Calculated properties

According to r2SCAN, a single Br atom inserted into amorphous W₂N (in one cell, at the most stable site, with nearby atoms W 2.55, W 2.68, W 2.73, N 2.89, W 2.93, W 2.95, W 3.21 Å away) (remark: a most stable site has a host atom moved to another place, and a lower one may have been missed; a learned potential made the glass) has a vibrational frequency of Br in the fixed host (lowest of three modes) of 119 cm⁻¹, a vibrational frequency of Br in the fixed host (middle of three modes) of 156 cm⁻¹ and a vibrational frequency of Br in the fixed host (highest of three modes) of 202 cm⁻¹.